- ScAl$_{2}$B$_{5}$P$_{8}$ (Cm): GGA-PBEsol hole effective mass (harmonic mean over directions) 0.423 m0
- Ni3Ag3Sn2 (P-4m2): LDA mean atomic volume 14.7 Å^3/atom